Simulation summary

When Pt₂CuIn in P4/mmm, no. 123 is calculated with r2SCAN with spin–orbit coupling + Boltzmann transport (remark: the same calculation in r2SCAN missed its lab check), the electrical resistivity due to phonon scattering at 373 K, current along a is 12.9 micro-ohm cm, the phonon-limited electrical resistivity along c at 373 K is 7.49 micro-ohm cm and the phonon-limited electrical resistivity at 373 K, averaged over directions is 10.4 micro-ohm cm.
When hcp Pb in P63/mmc is calculated with RPBE + Boltzmann transport (remark: the phonons aren't converged; the lattice has imaginary phonons at 295 K in one or more functionals; the mean free path is too short for Boltzmann transport to be reliable), the electrical resistivity due to phonon scattering at 373 K, current along a is 31.9 micro-ohm cm, the phonon-limited electrical resistivity along c at 373 K is 28.1 micro-ohm cm and the phonon-limited electrical resistivity at 373 K, averaged over directions is 30.5 micro-ohm cm.
We ran PBEsol + Boltzmann transport on HfCo₂Si₂ in I4/mmm, no. 139 (remark: the same calculation in r2SCAN missed its lab check) and found that its electrical resistivity due to phonon scattering at 373 K, current along a is 24.4 micro-ohm cm, its phonon-limited electrical resistivity along c at 373 K is 9.94 micro-ohm cm and its phonon-limited electrical resistivity at 373 K, averaged over directions is 16.4 micro-ohm cm.
We ran RPBE + Boltzmann transport on SrNi2Ge in P63/mmc (remark: the same calculation in r2SCAN missed its lab check) and found that its electrical resistivity due to phonon scattering at 373 K, current along a is 11.0 micro-ohm cm, its phonon-limited electrical resistivity along c at 373 K is 140 micro-ohm cm and its phonon-limited electrical resistivity at 373 K, averaged over directions is 15.9 micro-ohm cm.
We ran PBEsol + Boltzmann transport on AlB2-type MgB2 in P6/mmm (remark: the same calculation in r2SCAN missed its lab check; the phonons aren't converged) and found that its electrical resistivity due to phonon scattering at 373 K, current along a is 9.16 micro-ohm cm, its phonon-limited electrical resistivity along c at 373 K is 8.42 micro-ohm cm and its phonon-limited electrical resistivity at 373 K, averaged over directions is 8.90 micro-ohm cm.
When γ-TiAl is calculated with PBEsol + Boltzmann transport (remark: the same calculation in r2SCAN missed its lab check), the electrical resistivity due to phonon scattering at 373 K, current along a is 20.9 micro-ohm cm, the phonon-limited electrical resistivity along c at 373 K is 37.5 micro-ohm cm and the phonon-limited electrical resistivity at 373 K, averaged over directions is 24.5 micro-ohm cm.
When NiCuSb₂ in P3̄m1, no. 164 is calculated with r2SCAN with spin–orbit coupling + Boltzmann transport (remark: the same calculation in r2SCAN missed its lab check), the electrical resistivity due to phonon scattering at 373 K, current along a is 10.3 micro-ohm cm, the phonon-limited electrical resistivity along c at 373 K is 17.8 micro-ohm cm and the phonon-limited electrical resistivity at 373 K, averaged over directions is 12.0 micro-ohm cm.
When ScCu₂ in I4/mmm, no. 139 is calculated with RPBE + Boltzmann transport (remark: the same calculation in r2SCAN missed its lab check), the electrical resistivity due to phonon scattering at 373 K, current along a is 15.2 micro-ohm cm, the phonon-limited electrical resistivity along c at 373 K is 16.5 micro-ohm cm and the phonon-limited electrical resistivity at 373 K, averaged over directions is 15.6 micro-ohm cm.
When Pt2Mo-type VNi₂ in Immm, no. 71 is calculated with r2SCAN + Boltzmann transport (remark: this method missed its lab check), the electrical resistivity due to phonon scattering at 373 K, current along a is 12.3 micro-ohm cm, the ρb(373 K), phonon-limited is 17.2 micro-ohm cm, the phonon-limited electrical resistivity along c at 373 K is 54.5 micro-ohm cm and the phonon-limited electrical resistivity at 373 K, averaged over directions is 19.0 micro-ohm cm.
When CrB-type YSi is calculated with r2SCAN with spin–orbit coupling + Boltzmann transport (remark: the same calculation in r2SCAN missed its lab check), the electrical resistivity due to phonon scattering at 373 K, current along a is 93.8 micro-ohm cm, the ρb(373 K), phonon-limited is 48.6 micro-ohm cm, the phonon-limited electrical resistivity along c at 373 K is 15.3 micro-ohm cm and the phonon-limited electrical resistivity at 373 K, averaged over directions is 31.1 micro-ohm cm.
We ran PBEsol + Boltzmann transport on ZrNi₂Si₂ in I4/mmm, no. 139 (remark: the same calculation in r2SCAN missed its lab check) and found that its electrical resistivity due to phonon scattering at 373 K, current along a is 19.9 micro-ohm cm, its phonon-limited electrical resistivity along c at 373 K is 11.1 micro-ohm cm and its phonon-limited electrical resistivity at 373 K, averaged over directions is 15.8 micro-ohm cm.
When Ca₂MgPt₂ in Immm, no. 71 is calculated with r2SCAN with spin–orbit coupling + Boltzmann transport (remark: the same calculation in r2SCAN missed its lab check), the electrical resistivity due to phonon scattering at 373 K, current along a is 12.0 micro-ohm cm, the ρb(373 K), phonon-limited is 16.0 micro-ohm cm, the phonon-limited electrical resistivity along c at 373 K is 18.0 micro-ohm cm and the phonon-limited electrical resistivity at 373 K, averaged over directions is 14.9 micro-ohm cm.
When T1-Mo₅Si₃ is calculated with PBEsol + Boltzmann transport (remark: the same calculation in r2SCAN missed its lab check; the mean free path is too short for Boltzmann transport to be reliable), the electrical resistivity due to phonon scattering at 373 K, current along a is 53.4 micro-ohm cm, the phonon-limited electrical resistivity along c at 373 K is 62.8 micro-ohm cm and the phonon-limited electrical resistivity at 373 K, averaged over directions is 56.2 micro-ohm cm.
When hexagonal Laves phase ScOs₂ is calculated with PBEsol + Boltzmann transport (remark: the same calculation in r2SCAN missed its lab check; the mean free path is too short for Boltzmann transport to be reliable), the electrical resistivity due to phonon scattering at 373 K, current along a is 112 micro-ohm cm, the phonon-limited electrical resistivity along c at 373 K is 39.8 micro-ohm cm and the phonon-limited electrical resistivity at 373 K, averaged over directions is 69.8 micro-ohm cm.
When Mg2Ni3Si in R-3m is calculated with r2SCAN + Boltzmann transport (remark: this method missed its lab check), the electrical resistivity due to phonon scattering at 373 K, current along a is 31.0 micro-ohm cm, the phonon-limited electrical resistivity along c at 373 K is 8.73 micro-ohm cm and the phonon-limited electrical resistivity at 373 K, averaged over directions is 16.7 micro-ohm cm.
We ran r2SCAN with spin–orbit coupling + Boltzmann transport on Cu₂Cd Laves phase in P6₃/mmc, no. 194 (remark: the same calculation in r2SCAN missed its lab check) and found that its electrical resistivity due to phonon scattering at 373 K, current along a is 8.19 micro-ohm cm, its phonon-limited electrical resistivity along c at 373 K is 10.7 micro-ohm cm and its phonon-limited electrical resistivity at 373 K, averaged over directions is 8.88 micro-ohm cm.
We ran PBEsol + Boltzmann transport on NiAs-type IrSn (remark: the same calculation in r2SCAN missed its lab check) and found that its electrical resistivity due to phonon scattering at 373 K, current along a is 9.80 micro-ohm cm, its phonon-limited electrical resistivity along c at 373 K is 21.5 micro-ohm cm and its phonon-limited electrical resistivity at 373 K, averaged over directions is 12.0 micro-ohm cm.
When CaC2-type YC₂ is calculated with RPBE + Boltzmann transport (remark: the same calculation in r2SCAN missed its lab check), the electrical resistivity due to phonon scattering at 373 K, current along a is 28.5 micro-ohm cm, the phonon-limited electrical resistivity along c at 373 K is 15.3 micro-ohm cm and the phonon-limited electrical resistivity at 373 K, averaged over directions is 22.1 micro-ohm cm.
When C40 VSi₂ in P6₂22, no. 180 is calculated with r2SCAN + Boltzmann transport (remark: this method missed its lab check), the electrical resistivity due to phonon scattering at 373 K, current along a is 92.2 micro-ohm cm, the phonon-limited electrical resistivity along c at 373 K is 43.9 micro-ohm cm and the phonon-limited electrical resistivity at 373 K, averaged over directions is 67.5 micro-ohm cm.
We ran r2SCAN with spin–orbit coupling + Boltzmann transport on YNi₄Si in Cmmm, no. 65 (cell chosen so that a < b) (remark: the same calculation in r2SCAN missed its lab check) and found that its electrical resistivity due to phonon scattering at 373 K, current along a is 25.2 micro-ohm cm, its ρb(373 K), phonon-limited is 15.6 micro-ohm cm, its phonon-limited electrical resistivity along c at 373 K is 19.8 micro-ohm cm and its phonon-limited electrical resistivity at 373 K, averaged over directions is 19.4 micro-ohm cm.
We ran r2SCAN + Boltzmann transport on L10 NiZn (remark: this method missed its lab check) and found that its electrical resistivity due to phonon scattering at 373 K, current along a is 6.32 micro-ohm cm, its phonon-limited electrical resistivity along c at 373 K is 3.20 micro-ohm cm and its phonon-limited electrical resistivity at 373 K, averaged over directions is 4.77 micro-ohm cm.
When C40 TaSi₂ is calculated with RPBE + Boltzmann transport (remark: the same calculation in r2SCAN missed its lab check), the electrical resistivity due to phonon scattering at 373 K, current along a is 55.8 micro-ohm cm, the phonon-limited electrical resistivity along c at 373 K is 32.3 micro-ohm cm and the phonon-limited electrical resistivity at 373 K, averaged over directions is 44.9 micro-ohm cm.
We ran PBEsol + Boltzmann transport on LaNi2Si in R-3m (remark: the same calculation in r2SCAN missed its lab check) and found that its electrical resistivity due to phonon scattering at 373 K, current along a is 18.1 micro-ohm cm, its phonon-limited electrical resistivity along c at 373 K is 59.6 micro-ohm cm and its phonon-limited electrical resistivity at 373 K, averaged over directions is 23.6 micro-ohm cm.
We ran r2SCAN with spin–orbit coupling + Boltzmann transport on SrNi₃Ge₂ in P6₃/mmc, no. 194 (remark: the same calculation in r2SCAN missed its lab check) and found that its electrical resistivity due to phonon scattering at 373 K, current along a is 11.1 micro-ohm cm, its phonon-limited electrical resistivity along c at 373 K is 289 micro-ohm cm and its phonon-limited electrical resistivity at 373 K, averaged over directions is 16.3 micro-ohm cm.
When φ-AgIn₂ is calculated with r2SCAN with spin–orbit coupling + Boltzmann transport (remark: the same calculation in r2SCAN missed its lab check), the electrical resistivity due to phonon scattering at 373 K, current along a is 16.7 micro-ohm cm, the phonon-limited electrical resistivity along c at 373 K is 18.3 micro-ohm cm and the phonon-limited electrical resistivity at 373 K, averaged over directions is 17.2 micro-ohm cm.
When Sc₂RuIn in P4/mmm, no. 123 is calculated with PBEsol + Boltzmann transport (remark: the same calculation in r2SCAN missed its lab check), the electrical resistivity due to phonon scattering at 373 K, current along a is 22.0 micro-ohm cm, the phonon-limited electrical resistivity along c at 373 K is 12.4 micro-ohm cm and the phonon-limited electrical resistivity at 373 K, averaged over directions is 17.5 micro-ohm cm.
When NiAs-type PtBi in P6₃/mmc, no. 194 is calculated with RPBE + Boltzmann transport (remark: the same calculation in r2SCAN missed its lab check), the electrical resistivity due to phonon scattering at 373 K, current along a is 14.1 micro-ohm cm, the phonon-limited electrical resistivity along c at 373 K is 21.0 micro-ohm cm and the phonon-limited electrical resistivity at 373 K, averaged over directions is 15.8 micro-ohm cm.
We ran RPBE + Boltzmann transport on TiPt₈ in I4/mmm, no. 139 (remark: the same calculation in r2SCAN missed its lab check) and found that its electrical resistivity due to phonon scattering at 373 K, current along a is 17.3 micro-ohm cm, its phonon-limited electrical resistivity along c at 373 K is 15.3 micro-ohm cm and its phonon-limited electrical resistivity at 373 K, averaged over directions is 16.6 micro-ohm cm.
We ran RPBE + Boltzmann transport on cuprostibite (Cu₂Sb) (remark: the same calculation in r2SCAN missed its lab check) and found that its electrical resistivity due to phonon scattering at 373 K, current along a is 14.8 micro-ohm cm, its phonon-limited electrical resistivity along c at 373 K is 17.0 micro-ohm cm and its phonon-limited electrical resistivity at 373 K, averaged over directions is 15.4 micro-ohm cm.
When LaCu2 in P6/mmm is calculated with RPBE + Boltzmann transport (remark: the same calculation in r2SCAN missed its lab check), the electrical resistivity due to phonon scattering at 373 K, current along a is 20.7 micro-ohm cm, the phonon-limited electrical resistivity along c at 373 K is 35.8 micro-ohm cm and the phonon-limited electrical resistivity at 373 K, averaged over directions is 24.1 micro-ohm cm.
When Mg2Cu in Fddd (with a the shortest axis and c the longest) is calculated with PBEsol + Boltzmann transport (remark: the same calculation in r2SCAN missed its lab check), the electrical resistivity due to phonon scattering at 373 K, current along a is 6.34 micro-ohm cm, the ρb(373 K), phonon-limited is 7.78 micro-ohm cm, the phonon-limited electrical resistivity along c at 373 K is 8.75 micro-ohm cm and the phonon-limited electrical resistivity at 373 K, averaged over directions is 7.49 micro-ohm cm.
We ran PBEsol + Boltzmann transport on MgAlSi in Pnma, no. 62 (remark: the same calculation in r2SCAN missed its lab check) and found that its electrical resistivity due to phonon scattering at 373 K, current along a is 37.2 micro-ohm cm, its ρb(373 K), phonon-limited is 9.65 micro-ohm cm, its phonon-limited electrical resistivity along c at 373 K is 12.9 micro-ohm cm and its phonon-limited electrical resistivity at 373 K, averaged over directions is 14.4 micro-ohm cm.